At the LAK on r2SCAN geometries level, a Zn atom (bonded to 4 O at 1.95 to 2.02 Å) in low-density a-InGaZnO4 (ρ = 5.53 g/cm³) (quenched, defect-free, sample ID 7) (remark: such values missed their lab check; a learned potential made the glass) shows a ⁶⁷Zn quadrupole coupling constant (C_Q) of 27.7 MHz.